Compound & Symmetry & System & Functional & Result & lab value \\
\hline
C2SiTi & #160 & uniaxial strain ε = -0.5% along [0001] & sX-LDA & calculated smallest direct gap 1.964 eV & - \\
FIOSn2 & #67 & - & r²SCAN & volume 22.4 Å³/atom & - \\
Ge3SiTiW & #38 & - & r²SCAN & volume 15.0 Å³/atom & - \\
IK2O6Y & #225 & (001) plane strained biaxially by +1% & HSE06 & calculated smallest direct gap 4.287 eV; energy relative to the unstrained cell 2.503 meV/atom; mean in-plane stress, positive in tension 2.812 GPa & - \\
Mg3BN3 (magnesium boron nitride) & #123 & - & r²SCAN & lowest optical phonon at the zone centre (negative if imaginary) 152.3 cm⁻¹ & - \\
NbNi2 & #63 & - & MACE-MPA-0 (machine-learned potential) & volume 13.4 Å³/atom & - \\
AlO6Pb2Ta & #225 & - & WC & formation energy -2.26 eV/atom & - \\
Pd3Zn & #221 & (001) plane strained biaxially by -1.5% & r2SCAN-L & volume 14.8 Å³/atom & - \\
TiSiO4 & F-43m & - & PBEsol & formation energy -2.96 eV/atom & - \\
Ag2Cl6Zr & #148 & (0001) plane strained biaxially by -2% & r2SCAN+D3(BJ) & volume 23.9 Å³/atom & - \\
TaVNbRu & P4mm & - & MACE-MPA-0 (machine-learned potential) & lowest optical phonon at the zone centre (negative if imaginary) 131.2 cm⁻¹ & - \\
Hf3TaCN3 & Immm & - & PET-MAD-S 1.6 (machine-learned potential) & lowest optical phonon at the zone centre (negative if imaginary) 93.33 cm⁻¹ & - \\
AlAsCdSe & #160 & - & LDA & formation energy -0.51 eV/atom & - \\
ordered Ti2Mo0.5W0.5Al3 & #12 & - & HSE06 & lowest optical phonon at the zone centre (negative if imaginary) 114.1 cm⁻¹ & - \\
InNiPdSn2 & #156 & - & PBEsol & volume 19.2 Å³/atom & - \\
InSe (indium monoselenide) & #12 & - & optB88-vdW & calculated smallest direct gap 0.455 eV & InSe (layered): smallest direct gap 1.42 eV (optical) \\